Calculated properties

At the TASK level, Hf1 Mo1 Se6 Zr1 (R3) (remark: doubtful) shows a refractive index at 589 nm of 3.676 and an extinction coefficient at 589 nm of 1.024.

According to LDA, Pt2GeSi (P4/nmm) (on the lattice of Ni2GeSi) has a density of states within about 0.2 eV of the Fermi level of 0.101 states/eV per atom.